DFT results

4H-carborundum, O_{C}, 4H, hexagonal carbon site, +2 charge state, defect density 1e20 cm⁻³, electron-phonon scattering neglected / HSE06 (partly with r2SCAN force constants) + T-matrix and Boltzmann transport (remark: the same calculation in r2SCAN missed its lab check on dopants that give free carriers; the defect's scattering is probably a little low) / lattice thermal conductivity at 300 K (perpendicular to c): 275 W/(m K) / lattice thermal conductivity at 300 K (along c): 229 W/(m K)